{"compound": "LiMn2Al", "space_group": "Fm-3m", "method": "DFT-r2SCAN", "D_calc [g/cm³]": 4.09, "E_coh per atom [eV atom⁻¹]": 3.03, "N(E_F) [per eV per atom]": 0.287}
{"compound": "wolframite-type scandium tantalate", "space_group": "P2/c", "method": "DFT-r2SCAN", "D_calc [g/cm³]": 6.89, "decomposition energy (negative if stable) [meV/atom]": -72, "E_coh per atom [eV atom⁻¹]": 7.35}
{"compound": "Na4SnO3", "space_group": "P-1", "method": "DFT-PBE", "D_calc [g/cm³]": 2.98, "decomposition energy (negative if stable) [meV/atom]": 14, "E_coh per atom [eV atom⁻¹]": 3.48}
{"compound": "AcPo", "space_group": "Pm-3m", "method": "DFT-PBE", "D_calc [g/cm³]": 9.99, "E_coh per atom [eV atom⁻¹]": 4.17, "N(E_F) [per eV per atom]": 0.87}
{"compound": "Nb5W2Re2Sn", "space_group": "R-3m", "method": "DFT-r2SCAN", "D_calc [g/cm³]": 12.85, "E_coh per atom [eV atom⁻¹]": 6.80, "N(E_F) [per eV per atom]": 0.42}
{"compound": "GeAs4Te7", "space_group": "P3m1", "method": "optB86b-vdW", "D_calc [g/cm³]": 6.30, "decomposition energy (negative if stable) [meV/atom]": 1, "N(E_F) [per eV per atom]": 0.03}
{"compound": "K2NaMoF6", "space_group": "Fm-3m", "method": "r2SCAN+U", "D_calc [g/cm³]": 3.36, "decomposition energy (negative if stable) [meV/atom]": 8, "lab value": "density 3.2 g/cm³ (elpasolite, powder)"}
{"compound": "Ta2Fe3Si", "space_group": "P63/mmc", "method": "DFT-r2SCAN", "D_calc [g/cm³]": 11.71, "decomposition energy (negative if stable) [meV/atom]": -61, "E_coh per atom [eV atom⁻¹]": 6.14, "N(E_F) [per eV per atom]": 0.98}